Compound  Space group  System  Functional  Remark  Result  experiment
tetragonal Co2ZrSi2  I4/mmm  In atom occupying a Si lattice site, 1 of 10 replaced  PBEsol  -  density of states within about 0.4 eV of the Fermi energy 0.613 states/eV per atom  -
SrLaCu2As2  P-3m1  neutral Xe interstitial, 24-atom cell, from the pure elements  HSE06  doubtful: it includes the strain energy of another functional's geometry  energy of formation 6.90 eV  -
trigonal Mg4TaNbO9  P3c1  -  HSE06  -  cell volume per atom 10.7 Å³/atom  -
D019 Fe3Ga  -  Ru atom occupying a Fe lattice site, 1 of 18 replaced  r2SCAN  -  density of states within about 0.4 eV of the Fermi energy 0.587 states/eV per atom; spin polarisation of the electronic states near the Fermi level -42.98 %; total magnetic moment per cell 43.6 μ_B; maximum site-projected spin moment 2.736 μ_B  -
orthorhombic VAlFe2  F222  -  PBEsol+DMFT  -  largest local d moment surviving at long times in the paramagnet 1.118 μ_B; maximum short-time (τ = 0) d-shell moment 2.007 μ_B; effective mass enhancement 2.317  -
orthorhombic TiV2C  Cmcm  (010)-oriented surface, 8.6 Å thick  PBEsol  -  work function 3.98 eV  -
orthorhombic IrGe  Pnma  -  r2SCAN  -  density of states within about 0.4 eV of the Fermi energy 0.486 states/eV per atom  -
orthorhombic AuTlSb  Pna2_1  -  optB88-vdW  doubtful: it includes the strain energy of another functional's geometry  enthalpy of formation -0.08 eV per atom  -
MgAl2O4  Cmcm  Zn substituting for Mg, 1 in 6  HSE06  -  ΔE_sub 2.90 eV  -
orthorhombic GeSSe  Pccm  -  MN15-L  -  m_e* 0.54 m₀  -
orthorhombic In4GaAsSb4  Imm2  (100)-oriented surface, 9.0 Å thick  LDA  -  valence band maximum below the vacuum level 4.70 eV  -
monoclinic V2O5  C2/m  ultrathin sheet, 1L nanosheet  mBEEF  -  EA 6.95 eV  V2O5 (Pmmn): electron affinity = 6.46 eV
monoclinic TaW2S6  Cm  -  r2SCAN+rVV10+SOC  -  density of states within about 0.2 eV of the Fermi energy 0.256 states/eV per atom  -
tetragonal AuCuIn4  P4/mmm  -  HSE06  -  density of states within about 0.4 eV of the Fermi energy 0.315 states/eV per atom  -
monoclinic Sc5SeS5  C2/m  (100)-oriented surface, 10.9 Å thick  r2SCAN+SOC  doubtful: it includes the strain energy of another functional's geometry  surface energy γ 1.54 J m⁻²  -
triclinic BaAg2GeSeTe3  P1  -  HSE06  -  calculated gap between the highest occupied and lowest unoccupied levels 0.434 eV  -
triclinic BiSb5S2Te7  P1  Sn atom occupying a Sb lattice site (site 2 of 5), 1 of 10 replaced  HSE06+D3(BJ)  -  calculated maximum bandgap in the neighbourhood of the Fermi energy 0.366 eV; calculated gap between the highest occupied and lowest unoccupied levels 0.000 eV  -
monoclinic Ga2Al3O8  C2/m  P atom occupying an O lattice site (site 1 of 3), 1 of 16 replaced  HSE06  -  density of states within about 0.4 eV of the Fermi energy 0.098 states/eV per atom  -
hexagonal RuB  P6_3/mmc  (10-10)-oriented surface, 7.4 Å thick  vdW-DF-C09  -  work function 5.12 eV  -
orthorhombic BaNiO2  Cmcm  -  HSE06  doubtful: it includes the strain energy of another functional's geometry  enthalpy of formation -2.03 eV per atom  -
orthorhombic In4S2SeTe3  Imm2  -  MACE-MPA-0 (machine-learned potential)  -  cell volume per atom 27.5 Å³/atom  -
tetragonal Pd4Te  P-42_1c  (001)-oriented surface, 14.4 Å thick  r2SCAN+SOC  -  work function 4.73 eV  -
tetragonal ordered Mg0.2Zn0.8Sc  P4/mmm  -  HSE06  doubtful: it includes the strain energy of another functional's geometry  enthalpy of formation -0.33 eV per atom  -
kesterite-type Cu2ZnGeS4  -  Hf atom occupying a Cu lattice site (site 1 of 2), 1 of 10 replaced  AM05  doubtful: it includes the strain energy of another functional's geometry  ΔE_sub -0.08 eV  -